Simulation summary

LaPt₃Sn [P2], Ga on the Sn site (GaSn), 1/6 substitution by r²SCAN -> lattice constant a 4.175 Å, lattice constant b 6.065 Å, lattice constant c 4.179 Å, mean distance from the doped site to its 5 nearest neighbours 2.526 Å, change in volume per atom -1.324 %
mitrofanovite Pt3Te4 [R-3m], Sc substituting for Pt (next to 3 Pt and 3 Te), 1 in 12 by r²SCAN -> lattice constant a 4.032 Å, lattice constant c 37.02 Å, mean distance from the doped site to its 6 nearest neighbours 2.805 Å, change in volume per atom 1.321 %
W2Ru5Ir [I4/mmm], Cu substituting for Ir, 1 in 4 by r²SCAN -> lattice constant a 5.435 Å, lattice constant c 7.620 Å, mean distance from the doped site to its 12 nearest neighbours 2.703 Å, change in volume per atom -0.473 %
Ga7P5Sb2 [Cm], Zn substituting for Ga (site 3 of 7), 1 in 21 by r²SCAN -> lattice constant a 6.873 Å, lattice constant b 3.970 Å, lattice constant c 23.15 Å, mean distance from the doped site to its 4 nearest neighbours 2.456 Å, change in volume per atom -0.475 %